{"formula": "Sc4Ag3Au intermetallic", "sg": "P4/mmm", "xc": "DFT-r2SCAN", "Fermi-level DOS projected onto Sc 3d orbitals (per eV per Sc atom)": 0.86, "Fermi-level DOS projected onto Ag 4d orbitals (per eV per Ag atom)": 0.066, "Fermi-level DOS projected onto Au 5d orbitals (per eV per Au atom)": 0.080}
{"formula": "FeZn15 intermetallic", "sg": "P-6m2", "xc": "DFT-r2SCAN", "Fermi-level DOS projected onto Fe 3d orbitals (per eV per Fe atom)": 1.32, "Fermi-level DOS projected onto Zn 3d orbitals (per eV per Zn atom)": 0.007}
{"formula": "La4BiAs2P", "sg": "P2/m", "xc": "r2SCAN+rVV10", "Fermi-level DOS projected onto La 5d orbitals (per eV per La atom)": 0.033, "Fermi-level DOS projected onto La 4f orbitals (per eV per La atom)": 0.009, "Fermi-level DOS projected onto Bi 6s orbitals (per eV per Bi atom)": 0.00, "Fermi-level DOS projected onto Bi 6p orbitals (per eV per Bi atom)": 0.063, "Fermi-level DOS projected onto As 4s orbitals (per eV per As atom)": 0.00, "Fermi-level DOS projected onto As 4p orbitals (per eV per As atom)": 0.031}
{"formula": "lanthanum yttrium selenide LaY3Se4", "sg": "Pm-3m", "xc": "r2SCAN+rVV10", "Fermi-level DOS projected onto La 5d orbitals (per eV per La atom)": 0.69, "Fermi-level DOS projected onto La 4f orbitals (per eV per La atom)": 0.23, "Fermi-level DOS projected onto Y 4d orbitals (per eV per Y atom)": 0.91, "Fermi-level DOS projected onto Se 4p orbitals (per eV per Se atom)": 0.080}